We ran optB88-vdW//rev-vdW-DF2 on the reaction Rh(cod)(Cp)* → Rh(cyclo[CH2CH2CHCHCH2CHCHCH])(Cp)* + H* on Rh(111) precovered with 5.1 O per nm² (1.57 nm² cell, cod: 1,5-cyclooctadiene) (remark: the same calculation in rev-vdW-DF2 missed its lab check on clean surfaces' barriers; any barrier to entering the layer is left out) and found that its energy of the transition state relative to the gas-phase reactant is -0.91 eV. When the reaction AlH3(N(CH3)3)* → AlH2(N(CH3)3)* + H* on Ir(111) precovered with 11.6 F per nm² (A = 1.03 nm²) is calculated with r2SCAN+rVV10//rev-vdW-DF2 (remark: the same calculation in rev-vdW-DF2 missed its lab check on clean surfaces' barriers; the saddle has no imaginary mode on a rigid slab), the energy of the transition state relative to the gas-phase reactant is -7.42 eV.